Calculations on [Hf(C2O4)2(OH)2(H2O)]2- + C2H2O4 = [Hf(C2O4)3(H2O)2]2- + H2O (aqueous) (ligand, in any protonation state: oxalate) with ωB97M-V/C-PCM//B3LYP-D4 with no outer waters (remark: not checked against measurements, and ωB97M-V/SMD's mean absolute error on binding constants is 9.3 log units) yield a log10(Keq) at T = 25 °C of 12.9.

Calculations on the aqueous equilibrium [Ge(C2H4NO2)(OH)4]⁻ + C2H5NO2 ⇌ [Ge(C2H4NO2)2(OH)3]⁻ + H2O (ligand, in any protonation state: glycinate) with ωB97M-V/SMD//B3LYP-D4 with no outer waters (remark: not checked against measurements, and ωB97M-V/SMD's mean absolute error on binding constants is 9.3 log units) yield a log10(Keq) at T = 25 °C of 0.2 and a ΔrG⦵(25 °C) of -0.9 kJ mol⁻¹.

With ωB97M-V/SMD//B3LYP-D4 with no outer waters, we obtain for the reaction [Te(HO2)(OH)3] + H2O2 ⇌ [Te(HO2)2(OH)2(H2O)] in aqueous solution (ligand, in any protonation state: peroxide) (remark: not checked against measurements, and ωB97M-V/SMD's mean absolute error on binding constants is 9.3 log units) a log10(Keq) at T = 25 °C of -2.1 and a ΔrG⦵(25 °C) of 12.2 kJ mol⁻¹.

Calculations on the aqueous equilibrium [TaO(OH)3(H2O)2] + C7H6O3 ⇌ [Ta(C7H4O3)(OH)3(H2O)] + 2 H2O (ligand, in any protonation state: salicylate) with ωB97M-V/SMD//B3LYP-D4 with 12 explicit outer waters plus a DLPNO-CCSD(T) correction found without them (remark: not checked against measurements, and ωB97M-V/SMD's mean absolute error on binding constants is 2.5 log units) yield a log10(Keq) at T = 25 °C of 4.2.

Calculations on the aqueous equilibrium [Sb(OH)3] + Br⁻ + H⁺ ⇌ [SbBr(OH)2(H2O)] with ωB97M-V/SMD//B3LYP-D4 with 12 explicit outer waters (remark: not checked against measurements, and ωB97M-V/SMD's mean absolute error on binding constants is 2.5 log units) yield a log10(Keq) at T = 25 °C of 0.2 and a ΔrG⦵(25 °C) of -1.4 kJ mol⁻¹.

Calculations on the reaction [TaO(OH)3(H2O)2] + C6H15NO3 ⇌ [Ta(C6H12NO3)(OH)2] + 4 H2O in aqueous solution (ligand, in any protonation state: triethanolamine) with ωB97M-V/SMD//B3LYP-D4 with no outer waters (remark: not checked against measurements, and ωB97M-V/SMD's mean absolute error on binding constants is 9.3 log units) yield a log10(Keq) at T = 25 °C of 15.0 and a ΔrG⦵(25 °C) of -85.9 kJ mol⁻¹.

Calculations on the aqueous ligand-exchange step [Sb(OH)6]⁻ + C4H6O6 = [Sb(C4H4O6)(OH)4]⁻ + 2 H2O (ligand, in any protonation state: L-tartrate) with ωB97M-V/C-PCM//B3LYP-D4 with no outer waters (remark: not checked against measurements, and ωB97M-V/SMD's mean absolute error on binding constants is 9.3 log units) yield a log10(Keq) at T = 25 °C of 10.7.

Calculations on the aqueous ligand-exchange step [TaO(OH)4(H2O)]⁻ + C2H6O2 = [Ta(C2H4O2)(OH)4]⁻ + 2 H2O (ligand, in any protonation state: ethylene glycol) with LC-ωPBE-D3(BJ)/SMD//B3LYP-D4 with no outer waters (remark: not checked against measurements, and ωB97M-V/SMD's mean absolute error on binding constants is 9.3 log units) yield a log10(Keq) at T = 25 °C of 5.2.

With ωB97M-V/SMD//B3LYP-D4 with no outer waters, we obtain for the aqueous ligand-exchange step [TaO(OH)4(H2O)]⁻ + C6H6O3 = [TaO(C6H5O3)(OH)3]⁻ + 2 H2O (ligand, in any protonation state: maltolate) (remark: not checked against measurements, and ωB97M-V/SMD's mean absolute error on binding constants is 9.3 log units) a log10(Keq) at T = 25 °C of 7.9 and a ΔrG⦵(25 °C) of -45.2 kJ mol⁻¹.

With r²SCAN-D4/SMD//B3LYP-D4 with 12 explicit outer waters, we obtain for the displacement of 2 H2O from [Zr(OH)2(H2O)6]²⁺(aq) by C6H5NO2(aq) to form [Zr(C6H4NO2)(OH)(H2O)5]²⁺(aq) (ligand, in any protonation state: picolinate) (remark: not checked against measurements, and ωB97M-V/SMD's mean absolute error on binding constants is 2.5 log units) a log10(Keq) at T = 25 °C of 3.7.

With ωB97M-V/SMD//B3LYP-D4 with no outer waters, we obtain for the aqueous equilibrium [TiO(H3PO4)(H2O)4]²⁺ + H3PO4 ⇌ [Ti(H2PO4)(H3PO4)(OH)(H2O)3]²⁺ + H2O (ligand, in any protonation state: phosphate) (remark: not checked against measurements, and ωB97M-V/SMD's mean absolute error on binding constants is 9.3 log units) a log10(Keq) at T = 25 °C of 4.1 and a ΔrG⦵(25 °C) of -23.6 kJ mol⁻¹.

With r²SCAN-D4/SMD//B3LYP-D4 with no outer waters, we obtain for the ligand-exchange equilibrium [Hf(C6H4O2)(OH)2(H2O)2] + C6H6O2 ⇌ [Hf(C6H4O2)2(H2O)3] + H2O in water (ligand, in any protonation state: catecholate) (remark: not checked against measurements, and ωB97M-V/SMD's mean absolute error on binding constants is 9.3 log units) a log10(Keq) at T = 25 °C of 3.1.

Calculations on [TiO(H2O)5]²⁺(aq) + C6H6O(aq) ⇌ [Ti(C6H5O)(OH)(H2O)4]²⁺(aq) + H2O (ligand, in any protonation state: phenolate) with DLPNO-CCSD(T)/CBS//B3LYP-D4 plus ωB97M-V/SMD solvation with no outer waters (remark: not checked against measurements, and ωB97M-V/SMD's mean absolute error on binding constants is 9.3 log units) yield a log10(Keq) at T = 25 °C of -8.4.

Calculations on the displacement of 2 H2O from [Zr(C2H3O2)(OH)(H2O)5]²⁺(aq) by C2H4O2(aq) to form [Zr(C2H3O2)2(H2O)4]²⁺(aq) (ligand, in any protonation state: acetate) with ωB97M-V/C-PCM//B3LYP-D4 with no outer waters (remark: not checked against measurements, and ωB97M-V/SMD's mean absolute error on binding constants is 9.3 log units) yield a log10(Keq) at T = 25 °C of 0.2.